DFT results

Al4CoCu2 (R-3m), neutral Al antisite on the Cu site, 28-atom supercell, referenced to the pure elements / MACE-MPA-0 (machine-learned potential) / formation energy: 0.2 eV
PdPtSe3Te (Pc), neutral Se vacancy (site 1 of 3), 24-atom supercell, referenced to the pure elements / r2SCAN meta-GGA (remark: doubtful: it includes the strain energy of another functional's geometry) / formation energy: 2.1 eV
AuBa2 (I4/mmm), neutral Au vacancy, 27-atom supercell, Ba-rich conditions / vdW-DF2 (remark: doubtful: it includes the strain energy of another functional's geometry) / formation energy: 0.2 eV
Zr5C4N (C2/m), neutral C vacancy (site 1 of 2), 30-atom cell, from the pure elements / DFT (PBEsol) (remark: doubtful: it relaxed to a cell whose proportions differ from the given one's by over 8%) / formation energy: 1.3 eV
ZnMnAsO (P4/nmm), neutral As vacancy, 32-atom cell, from the pure elements / HSE06 hybrid DFT (remark: doubtful: it includes the strain energy of another functional's geometry) / formation energy: -0.1 eV
In5LaRu (P4/mmm), neutral La vacancy, 28-atom supercell, referenced to the pure elements / r2SCAN meta-GGA / formation energy: 3.5 eV
Pd6SbSc (P4/mmm), neutral Sc vacancy, 32-atom supercell, referenced to the pure elements / DFT (PBEsol) / formation energy: 4.6 eV
Cd3Mg3STe5 (P3m1), neutral S vacancy, 48-atom supercell, referenced to the pure elements / HSE06 hybrid DFT (remark: doubtful: it includes the strain energy of another functional's geometry) / formation energy: 2.8 eV
Pd5SnSi (P4/mmm), neutral Sn vacancy, 28-atom cell, from the pure elements / PET-OMat-S (machine-learned potential) / formation energy: 2.9 eV
Ni8SbSn2 (Immm), neutral Ni vacancy (10-fold site), 33-atom supercell, referenced to the pure elements / HSE06 hybrid DFT (remark: doubtful: it includes the strain energy of another functional's geometry) / formation energy: 0.6 eV
AlAsB2P2 (Cmc21), neutral As vacancy, 72-atom supercell, referenced to the pure elements / r2SCAN+D3(BJ) (remark: doubtful: it includes the strain energy of another functional's geometry) / formation energy: 3.5 eV
Ge2Hf2Ti (P4/mbm), neutral Hf vacancy, 30-atom supercell, referenced to the pure elements / r2SCAN meta-GGA / formation energy: 3.3 eV
CLaRu2Zn2 (P4/mmm), neutral Ru vacancy, 24-atom supercell, referenced to the pure elements / DFT (PBEsol) / formation energy: 2.3 eV
Cu4PdU (F-43m), neutral Pd vacancy, 24-atom supercell, referenced to the pure elements / r2SCAN-L (remark: doubtful: it includes the strain energy of another functional's geometry) / formation energy: 2.5 eV
CuAlGe (F-43m), neutral Al interstitial, 24-atom cell, from the pure elements / optB86b-vdW (remark: doubtful: it includes the strain energy of another functional's geometry) / formation energy: 2.2 eV
CaPd2Sn (Pmmn), neutral Pd-on-Sn antisite, 32-atom cell, from the pure elements / mBEEF (remark: doubtful: it includes the strain energy of another functional's geometry) / formation energy: 1.4 eV
K2SnSeTe (P-1), neutral K vacancy (6-fold site), 30-atom cell, from the pure elements / rev-vdW-DF2 / formation energy: 2.3 eV
elpasolite Br6Cs2InNa, neutral Cs self-interstitial, 30-atom supercell, referenced to the pure elements / MACE-MPA-0+D3(BJ) (machine-learned potential) / formation energy: -0.8 eV
Ca2N3V (Cmc21), neutral N self-interstitial, 36-atom supercell, referenced to the pure elements / r2SCAN meta-GGA / formation energy: 1.7 eV
ordered Zr1.5Ti1.5TaSi4 (Pm), neutral Zr vacancy (site 1 of 3), 32-atom supercell, referenced to the pure elements / r2SCAN meta-GGA / formation energy: 3.4 eV
Al4Co2NiRu (P4/mmm), neutral Ru vacancy, 32-atom supercell, referenced to the pure elements / DFT (PBEsol) / formation energy: 1.9 eV
ordered Mg0.5Hg0.5Te (P-4m2), neutral Hg vacancy, 32-atom supercell, referenced to the pure elements / r2SCAN meta-GGA (remark: doubtful) / formation energy: 2.2 eV
ordered Hf0.75Zr0.25C (Pm-3m), neutral Zr vacancy, 32-atom supercell, referenced to the pure elements / HSE06 hybrid DFT (remark: doubtful: it includes the strain energy of another functional's geometry) / formation energy: 10.3 eV
Au4CaGa3Sr2 (P-4m2), neutral Ca self-interstitial, 30-atom supercell, referenced to the pure elements / HSE06 hybrid DFT (remark: doubtful: it includes the strain energy of another functional's geometry) / formation energy: 1.0 eV
AlSc2Si2 (P4/mbm), neutral Si antisite on the Sc site, 30-atom supercell, referenced to the pure elements / r2SCAN+rVV10 / formation energy: 4.1 eV
ordered Mg0.25Zn0.75Pd (P4/mmm), neutral Pd antisite on the Zn site (site 2 of 3), 32-atom supercell, referenced to the pure elements / HSE06 hybrid DFT (remark: doubtful: it includes the strain energy of another functional's geometry) / formation energy: 0.2 eV
Ge2Hf2Ta (P4/mbm), neutral Ta vacancy, 30-atom supercell, referenced to the pure elements / TM (remark: doubtful: it includes the strain energy of another functional's geometry) / formation energy: 3.0 eV
ordered In0.5Al2.5N2P (Cm), neutral O in an interstitial position, 36-atom supercell, referenced to the pure elements / DFT (PBEsol) / formation energy: -2.3 eV
Pt3Ti5 (P63/mcm), neutral Ti vacancy (15-fold site), 32-atom supercell, Ti-rich conditions / r2SCAN+SOC (remark: doubtful: it includes the strain energy of another functional's geometry) / formation energy: 3.5 eV
NbMoO4 (I-4m2), neutral O vacancy (next to 1 Mo and 2 Nb), 30-atom cell, from the pure elements / r2SCAN+rVV10 / formation energy: 5.2 eV
ordered In0.6Ga0.4P0.4Sb0.6 (Cm), neutral Ga antisite on the P site (next to 4 In), 30-atom supercell, referenced to the pure elements / HSE06 hybrid DFT (remark: doubtful: it includes the strain energy of another functional's geometry) / formation energy: 2.2 eV
Ta5Mo3 (P4/mmm), neutral Mo vacancy (site 1 of 2), 32-atom cell, Mo-rich / HSE06 hybrid DFT (remark: doubtful: it includes the strain energy of another functional's geometry) / formation energy: 3.1 eV